DFT results

Within DFT-PBEsol, Mn5CoIn6 in Immm is found to have a formation energy of 0.21 eV/atom.
Within DFT (r2SCAN), Ag2 Cu1 Sn1 Te4 in C2 is found to have a density of 6.106 g/cm³ and a mean distance to the nearest neighbour of 2.638 Å.
Ba5Ga5Sn in P-6m2 was studied in SG4, where its density of states within about 0.4 eV of the Fermi level equals 0.432 states/eV per atom.
Within DFT-PBEsol, Fe3 La2 Sb4 Zn1 in P-4m2 is found to have a formation energy of -0.39 eV/atom.
Al1 As3 In2 in Cm was studied in SevenNet-0 (machine-learned potential) (remark: without LO-TO splitting), where its highest zone-center phonon equals 310 cm-1.
Within AM05, C1 Ca1 Ru1 in P4/nmm is found to have a volume of 18.5 Å³/atom.
Within PET-MAD-S 1.6 (machine-learned potential), Ta2VMo5 in I4/mmm is found to have an elastic constant C44 of 68.29 GPa, a Poisson's ratio (Hill average) of 0.298, a longitudinal speed of sound in a polycrystal of 4.958 km/s, a transverse speed of sound in a polycrystal of 2.659 km/s and an elastic Debye temperature of 351.3 K.
Hf1 Pt1 Sn1 Te6 in P3m1 (pressurized to 1.5 GPa) was studied in TM, where its calculated band gap equals 0.00 eV.
Ag1 Nb1 O6 W1 in P-421m was studied in DFT-PBEsol, where its onset of strong absorption (10 per μm) equals 2.631 eV, its reflectance at 589 nm equals 26.18 %, its refractive index at 589 nm equals 3.093, its extinction coefficient at 589 nm equals 0.082, its refractive index at 193 nm equals 1.601 and its extinction coefficient at 193 nm equals 1.000.
Within DFT-PBEsol, Hg5 Mg3 S8 in R3m (pressurized to 1 GPa) is found to have a hole mass (harmonic mean over directions) of 0.246 m_e.
Cs1 N2 O8 Ta1 in C2/m was studied in TASK, where its calculated band gap equals 2.60 eV.
C36H30Te6 in P-1 was studied in rVV10, where its volume equals 12.2 Å³/atom.
Within MGGAC, beta-PbO ((100)-plane biaxial strain: +3.6%) is found to have an electron effective mass of 0.35 m_e.
Within DFT (r2SCAN), C4 Hf1 Ti2 in Immm is found to have an elastic Debye temperature of 582.6 K.
Within PET-OMat-S (machine-learned potential), Cd1 Pb3 Se1 Te3 in Cm is found to have a shear modulus (Hill average) of 12.14 GPa, a Young's modulus (Hill average) of 32.30 GPa, a Poisson's ratio (Hill average) of 0.330, a longitudinal speed of sound in a polycrystal of 2.519 km/s, a transverse speed of sound in a polycrystal of 1.268 km/s and an elastic Debye temperature of 132.2 K.
Co1 Pd1 Ru1 in P3m1 was studied in TM, where its density of states within about 0.2 eV of the Fermi level equals 1.026 states/eV per atom, its spin polarisation near the Fermi level equals -32.73 % and its largest spin moment on one atom equals 2.007 μB.